surface reaction SiCH3* + H* → CH4* + Si* at the Si-terminated HfSi(210) facet (axis convention b < c < a) / optB88-vdW//rev-vdW-DF2 (remark: not checked against measurements) / reaction energy relative to isolated adsorbed species, without coadsorbate interactions -0.41 eV
CHCCCHCHO on the (100) surface of rhodium / rev-vdW-DF2 (remark: this method missed its lab check) / formation energy referenced to gas-phase CH4, H2O and H2 5.18 eV